compound	space group	system	functional	HSE06 energy separation between the deepest anion vacancy level and the nearer band edge [eV]
Ca3InP3	Pnma	P vacancy	the study of a defect in HSE06 (on r²SCAN's structures)	0.19